{"compound": "(0001) hexagonal NpPd3 surface", "space_group": "No. 194", "system": "slab thickness = 7.1 Å", "method": "MACE-MPA-0 (machine-learned potential)", "E_surf [J/m²]": 1.11}
{"compound": "tetragonal Rh9Co2Zn", "space_group": "No. 123", "system": "neutral O interstitial (O_i), 48-atom supercell, referenced to the pure elements", "method": "r2SCAN+rVV10", "remark": "doubtful: it includes the strain energy of another functional's geometry", "defect formation enthalpy ΔHf [eV]": 0.37}
{"compound": "fergusonite LaNbO4", "space_group": "C2/c", "system": "Ba substituting for La, 1 in 4", "method": "rVV10", "remark": "doubtful: the moment doesn't fit the electron count, so bands are partly filled on this k-mesh", "net spin magnetization integrated over the cell [Bohr magnetons]": 0.752, "largest local spin magnetic moment μ_spin [Bohr magnetons]": 0.064}
{"compound": "Ca2Au2MgZn3Ga2", "space_group": "C2", "method": "PBEsol", "DOS near EF (about ±0.4 eV) [states/eV per atom]": 0.416, "highest phonon frequency at q = 0 for the cell used in the calculation [cm⁻¹]": 263.1}